formula	symmetry	case	method	result
HgTeCl	#2	freestanding sheet, 4 layers	rVV10	average electron effective mass 0.14 m_0
In3Ga2N2Sb3	C2	-	SevenNet-l3i5+D3(BJ) (machine-learned potential)	cell volume per atom 23.7 Å^3/atom
Sc2TaNbO8	#8	-	SevenNet-l3i5+D3(BJ) (machine-learned potential)	Θ_D (elastic) 437.2 K
V2W7	#164	(10-10) face, 11.4 Å film	r²SCAN	density of states N(E) averaged over approximately E_F ± 0.2 eV 0.607 states/eV per atom
GaO (gallium monoxide)	#71	(010) face, 4.0 Å film	SCAN+rVV10	ionization potential (IP) 5.84 eV
HfTi2Sb	Cmcm	(001) surface, 3.9 Å film	r2SCAN+SOC	vacuum work function 3.98 eV
TiNbCo6	#225	-	LDA	density of states N(E) averaged over approximately E_F ± 0.4 eV 1.287 states/eV per atom
MgPb4Se5	#12	-	HSE06	calculated minimum direct band gap 1.318 eV